First-principles data

Within DFT (r2SCAN), orthorhombic K2FeO3 (potassium iron oxide) (Cmcm, no. 63) (remark: the magnetic order is undecided) is found to have a total magnetic moment per atom of 0.00 μB/atom. Within hybrid DFT (HSE06), orthorhombic LaOS (Cmce, no. 64) is found to have an E_f of -2.78 eV atom⁻¹.